Calculated properties

PBEsol predicts that GaCoOsHf [F-43m] (same cell size and shape as HfFeCoGa) (remark: without LO-TO splitting) has a highest phonon wavenumber at q = 0 (without LO–TO splitting) of 252 cm^-1. PBEsol gives ZnBe3S3Se [P3m1] an ε(0) of 7.8. PBEsol predicts that Pb5Se4Te [Immm] has a computed E_gap of 0.15 eV. r²SCAN+rVV10 predicts that In2NaI3 [Immm] has an E_f of -0.99 eV atom⁻¹. PET-OMat-S (machine-learned potential) predicts that Zn2Rh3Sb [P-3m1] has an atomic volume of 15.0 Å³/atom. HSE03 gives CdNaRbS2 [I-4m2] a computed E_gap of 2.36 eV. r²SCAN+D3(BJ)-ATM predicts that AlPO4 [P2/c] (remark: doubtful: it includes the strain energy of another functional's geometry) has an E_f of -2.60 eV atom⁻¹. In experiments on AlPO4 (phase not stated), the formation enthalpy is -1733.8 kJ/mol (single crystal, 298 K). r²SCAN+rVV10 predicts that NiAsS4 [C2/m] has a softest optical mode frequency at q = 0 (negative if unstable) of 141.8 cm^-1. PET-OMat-S (machine-learned potential) predicts that Ag2PdSc3 [P4/mmm] has a softest optical mode frequency at q = 0 (negative if unstable) of 71.06 cm^-1. r²SCAN+SOC gives HgAu2SiTe4 [I-42m] a computed E_gap of 0.00 eV. HSE06 predicts that HgZn3S4 [P-43m] has a highest Γ-point phonon frequency of the simulation cell of 317.6 cm^-1. PBEsol predicts that ZrAg2In [P2/m] has an atomic volume of 19.6 Å³/atom. HISS predicts that AgSr2O4 [I4/mmm] has an electronic density of states near the Fermi level (within about 0.2 eV) of 0.048 states/eV per atom. r²SCAN+SOC predicts that AlNb2SiGe [Imm2] has a computed E_gap of 0.00 eV. HSE06 gives Hg3CdF8 [Pm] (remark: doubtful: it includes the strain energy of another functional's geometry) an alloy formation enthalpy from the Pnma parent compounds HgF2 and CdF2 of 0.971 meV atom⁻¹. r2SCAN gives AgK2CsO2 [I4/mmm] an atomic volume of 23.8 Å³/atom.